{"compound": "stannite copper cadmium tin sulphide", "space_group": "I-42m", "system": "under an applied pressure of 6 GPa", "method": "DFT (LDA)", "remark": "without LO-TO splitting", "highest zone-center phonon [cm⁻¹]": 378}
{"compound": "CdI2-type SiS2", "space_group": "P-3m1", "system": "at 1.5 GPa", "method": "DD-RSH-CAM", "theoretical smallest direct gap [eV]": 3.030}
{"compound": "Ba₂CN₂BrCl", "space_group": "Cm", "method": "DFT (LDA)", "volume [Å³ per atom]": 23.7}
{"compound": "RbCs₂TeH", "space_group": "P4/mmm", "method": "DFT-r2SCAN", "hole mass (harmonic mean over directions) [m_e]": 0.701}
{"compound": "β-gold monoselenide", "system": "uniaxially strained by +1.5% along [001], zero transverse strain", "method": "rVV10", "lowest optical phonon at the zone centre (negative if imaginary) [cm⁻¹]": 51.98}
{"compound": "PtPdSe₄", "space_group": "C2/m", "system": "(100) biaxial strain, ε = +1.5%", "method": "HISS", "density of states within about 0.2 eV of the Fermi level [states/eV per atom]": 0.203}
{"compound": "Sr2AuCu", "space_group": "R3m", "method": "rSCAN", "density of states within about 0.2 eV of the Fermi level [states/eV per atom]": 0.532}
{"compound": "ordered Mg₀.₅Zn₀.₅S₀.₂₅Te₀.₇₅", "space_group": "Pmm2", "method": "DFT-HSE06", "theoretical smallest direct gap [eV]": 2.133}
{"compound": "C15 NbCr₂", "space_group": "Fd-3m", "system": "uniaxially strained by +1.6% along [001], zero transverse strain", "method": "DFT-r2SCAN", "density of states within about 0.2 eV of the Fermi level [states/eV per atom]": 1.004, "energy relative to the unstrained cell [meV/atom]": 3.343, "uniaxial stress, positive in tension [GPa]": 4.868}
{"compound": "MoGeAs", "space_group": "P4/nmm", "method": "DFT-r2SCAN", "theoretical band gap [eV]": 0.00}
{"compound": "TiCuIn", "space_group": "P6₃/mmc", "method": "DFT-PBEsol", "remark": "without LO-TO splitting", "highest zone-center phonon [cm⁻¹]": 245}
{"compound": "MgBe₂F₆", "space_group": "P-31m", "method": "DFT-PBEsol", "theoretical smallest direct gap [eV]": 8.373}
{"compound": "Pt₂RhZn", "space_group": "Pmm2", "method": "rMS-RPBEl", "density of states within about 0.2 eV of the Fermi level [states/eV per atom]": 1.173, "mean Fermi velocity [10⁵ m/s]": 2.708}
{"compound": "CsRbIn2I6", "space_group": "Cm", "method": "AM05", "remark": "doubtful: it includes the strain energy of another functional's geometry", "formation energy [eV per atom]": -1.01}
{"compound": "ordered Zr₀.₂₅Ti₀.₇₅Sb₀.₅P₀.₅", "space_group": "P3m1", "method": "DFT (LDA)", "density of states within about 0.2 eV of the Fermi level [states/eV per atom]": 0.341}
{"compound": "Zr₃C₂N", "space_group": "P-3m1", "method": "DFT-r2SCAN", "lattice constant a [Å]": 3.304, "lattice constant c [Å]": 8.096, "density [g/cm³]": 6.761, "mean distance to the nearest neighbour [Å]": 2.316}
{"compound": "RbBrCl₂", "space_group": "R-3m", "method": "DFT-PBEsol", "elastic Debye temperature [K]": 144.3}
{"compound": "GaAlNP", "space_group": "R3m", "system": "(0001) biaxial strain, ε = +0.5%", "method": "DFT-r2SCAN", "volume [Å³ per atom]": 15.6}
{"compound": "CsLu₂F₇", "space_group": "Cmmm", "method": "optB88-vdW", "volume [Å³ per atom]": 17.1}
{"compound": "Ta₄NiCo", "space_group": "I422", "method": "EAM (force field)", "volume [Å³ per atom]": 15.6}
{"compound": "IrGe₂", "space_group": "P6/mmm", "method": "rVV10", "remark": "doubtful: it includes the strain energy of another functional's geometry", "energy relative to the Fm-3m structure [meV/atom]": 720.7}
{"compound": "TiPd₂", "space_group": "Immm", "method": "DFT (LDA)", "remark": "doubtful: it relaxed to a cell whose proportions differ from the given one's by over 8%", "formation energy [eV per atom]": -0.66}
{"compound": "ordered AlAs₀.₄Sb₀.₆", "space_group": "R-3m", "method": "optB86b-vdW", "theoretical band gap [eV]": 0.00}
{"compound": "As₂SSe₂", "space_group": "R-3m", "method": "DFT (LDA)", "theoretical smallest direct gap [eV]": 0.263}
{"compound": "Sc₃BiSe₄Te₂", "space_group": "Cm", "method": "rVV10", "formation energy [eV per atom]": -1.20}
{"compound": "MnIrRhSn", "space_group": "Pmmm", "system": "keeping the MnCoIrSn lattice", "method": "DFT-PBEsol", "magnetic moment [μB per atom]": 1.02}
{"compound": "ordered Cd₀.₅Zn₀.₅Al₀.₅In₁.₅O₄", "space_group": "R3m", "method": "DFT-r2SCAN", "theoretical band gap [eV]": 1.52}
{"compound": "Mg₄Bi₆O₁₃", "space_group": "Amm2", "method": "DFT-HSE06", "theoretical band gap [eV]": 3.20}
{"compound": "SnSi₅C₆", "space_group": "P3m1", "system": "(0001) biaxial strain, ε = -0.8%", "method": "AM05", "theoretical smallest direct gap [eV]": 2.379}
{"compound": "Cu₅Ge", "space_group": "R32", "system": "(0001) biaxial strain, ε = +2.4%", "method": "DFT-HSE06", "density of states within about 0.2 eV of the Fermi level [states/eV per atom]": 0.257, "energy relative to the unstrained cell [meV/atom]": 10.49, "mean in-plane stress, positive in tension [GPa]": 4.776}
{"compound": "NbNi₅", "space_group": "Cmmm", "method": "DFT-r2SCAN", "elastic Debye temperature [K]": 468.3}
{"compound": "Ni₆In₅Sn", "space_group": "R32", "method": "SevenNet-l3i5 (machine-learned potential)", "volume [Å³ per atom]": 17.7}